When intermetallic TiMnIr₂ [#123] is calculated with r²SCAN, the largest site-resolved magnetic moment is 3.68 Bohr magnetons, the μ0M is 0.00 T, the abs(P(EF)) is 0.00 % and the energy gain of the FM state over the most stable alternative spin configuration is -136 meV per magnetic atom.